Calculated properties

Formula; Space group; Case; Method; Remark; Result
α-AlF3(01-12) at its fivefold site; -; ligand transfer F* + BCl3 → Cl* + BFCl2, which hands Cl to a top Al atom (originally bonded to 5 F), 1.92 nm² cell; rev-vdW-DF2//r²SCAN+rVV10; not checked against measurements; "pre-reaction adsorption energy, negative for a bound state -0.80 eV; reaction energy before product desorption, relative to the separated reactants -0.34 eV"
dissociation of CrOF4 into CrOF3 and F in the gas phase; -; -; B2GP-PLYP-D3(BJ)//ωB97X-D3(BJ); "not checked against measurements; the double hybrid and the other functionals disagree; spin-contaminated"; BDE at 0 K 4.04 eV
gaseous BCl(NH3); -; name: amminechloroboron; r²SCAN-D4//ωB97X-D3(BJ); not checked against measurements; "vertical IE 6.92 eV; adiabatic ionisation energy 6.28 eV"
gas-phase dissociative ionization e⁻ + HfCp(NMe2)2 → Hf(NMe2)2⁺ + Cp + 2 e⁻; -; -; ωB97M-V//ωB97X-D3(BJ); not checked against measurements; thermochemical threshold at 0 K 10.04 eV
amorphous In-Ga-Zn-O (In:Ga:Zn = 2:1:2); -; "In atom (neighbours O at 2.10, 2.12, 2.13, 2.14 and 2.18 Å; nearest metal Zn at 2.97 Å; 2.17 Å from the defect) at an O vacancy (charge +2; the missing O was bonded to 3 In; nearest metals In at 2.2 Å, In at 2.9 Å, In at 3.0 Å, Zn at 3.1 Å and Ga at 3.6 Å)"; HSE06 on r²SCAN geometries; "such values missed their lab check, which had only other elements; a learned potential made the glass"; "¹¹⁵In quadrupolar coupling constant C_Q 235 MHz; η_Q 0.23"
wurtzite Al0.67Sc0.33N containing 50 at.% gallium relative to total cations; -; no applied stress, one SQS realization with cell contents Ga24Sc16Al8N48; DFT-LDA; the same calculation in r2SCAN+rVV10 missed its lab check; electromechanical coupling coefficient k_t² 13.0 %
clean NiAl(110) surface; -; "surface Al atom (bonded to 6 Ni and 3 Al, and to N of the adsorbate; 0.2 Å above the adsorbate-free surface's top heavy atom) beside intact adsorbed SiH2(NMe2)2, adsorbed at a surface density of 1.08 × 10¹⁴ per cm²"; RPBE ΔSCF on r²SCAN+rVV10 geometries; "its lab check passed, but had no case like this; its calibration, in a metal, may not carry over"; E_B(Al 2p3/2) (E_F = 0, calibrated to one experimental line) 72.89 eV
Lu4Ni13C4; Cmmm, #65; relaxed using the r2SCAN functional, c the shortest axis and b the longest; r²SCAN; -; G/A (ballistic) across (111) 0.285 ×10¹⁵ S/m²